With transition-state theory on r2SCAN+rVV10, we obtain for the reaction O-[C5H13O2Si]* + HfI4 → O-HfI3* + [C5H13O2Si]I at a full inhibitor layer of trimethoxy(propyl)silane (bound by Si(nPr)(OMe)3 + H* → SiC5H13O2* + CH4O; 2.8 per nm²) on non-crystalline SiO₂ with 4.1 surface OH groups per square nanometer (1.45 nm² cell, gas at 10 Pa) (remark: not checked against measurements; a higher saddle may lie on the way; an unconfirmed saddle; one patch of a glass that a learned potential made; the slab has a lower form; with estimated vibrations) a log10 of the prefactor of the reaction from the adsorbed state in s⁻¹ (250 °C) of 13.0 and a log10 of the rate constant of the reaction from the adsorbed state in s⁻¹ (250 °C) of -14.4.